PBEsol ΔSCF on r2SCAN+rVV10 geometries gives an Al atom (in C3H8AlO2; bonded to 2 O, and to 3 O of the surface) of the adsorbed product of the step O-AlMe(OiPr)* + H2O → O-Al(OH)(OiPr)* + CH4 (earlier: AlMe2(OiPr) monomer binds at O-H and loses Me as CH4) on hydroxylated (0001) surface of α-Al2O3 with a bridging OH density of 15.3 nm⁻² (coverage 0.73 per nm²) (remark: its lab check passed, but had no case like this; its calibration, in a metal, may not carry over; the product may have lower forms) an Al 2p3/2 binding energy (referenced to the vacuum level of the adsorbate-free surface, calibrated to one measured line) of 77.54 eV.